DFT results

[r2SCAN+D3(BJ)] ordered As0.5P0.5Bi2 in Cm, No. 8: P–neighbour distance averaged over the 3 closest atoms = 2.692 Å, Bi–neighbour distance averaged over the 3 closest atoms = 2.879 Å
[GGA-PBEsol] ordered K0.25Na0.25Li0.5BeSb0.25P0.75 in Cm, No. 8: P–neighbour distance averaged over the 3 closest atoms = 2.197 Å, Sb–neighbour distance averaged over the 3 closest atoms = 2.397 Å